Crystal; Symmetry; Theory; Interband contribution to ε2 at 3 eV; Interband contribution to ε2 at 5 eV
Ga2Hf5N3; R-3m, rhombohedral; r²SCAN; 14; 5.9